Simulation summary

formula  space group  system  theory  remark  EA [eV]  experiment
monoclinic In4GaAs4Sb(010)  No. 8  d_slab = 6.5 Å  LDA  -  4.6  -
monoclinic BaAgVTe3(010)  No. 11  d_slab = 8.5 Å  PBEsol  -  3.8  -
AgCl  R3m  (11-20) surface, 4.2 Å film  HISS  -  3.4  AgCl (Fm-3m): electron affinity 3 eV
Rb2MgHF3  Immm  (100) surface, 10.1 Å film  PBEsol  -  0.8  -
monoclinic HfZrS2Se2  No. 6  two-dimensional structure, 1L nanosheet  rVV10  -  5.2  -
tetragonal Mg2Zn3S4Se(100)  No. 119  d_slab = 3.9 Å  PBEsol+D3(BJ)  -  2.9  -
Bi2S2Se  -  two-dimensional structure  HISS  -  5.3  -
InGa2B2P5  R3m  (11-20) surface, 5.4 Å film  r2SCAN+D3(BJ)-ATM  doubtful: the cells may differ in a second way, such as a distortion that only some of them made, so their differences needn't come from the stated change  4.4  -
rhombohedral MgHg2ZnTe4(11-20)  No. 160  d_slab = 6.8 Å  PBEsol  -  3.8  -
Pt2PdSe6  P-31m  sheet, 2 layers  r2SCAN+D3(BJ)  -  4.9  -
hexagonal LiSrP(11-20)  No. 187  d_slab = 8.5 Å  HISS  -  2.1  -
orthorhombic Ag2GeSTe2(100)  No. 36  d_slab = 13.0 Å  r2SCAN  -  4.5  -
trigonal Ce2N2Se(11-20)  No. 164  d_slab = 3.9 Å  HSE12  -  2.4  -
orthorhombic CoC4N2H4Cl2  No. 65  two-dimensional structure, 1L nanosheet  r2SCAN  -  4.3  -
YFBr2  P63/mmc  sheet, 2 layers  rSCAN  -  3.5  -
Sn2NiF6  P-3  sheet, 2 layers  r2SCAN+rVV10  -  4.0  -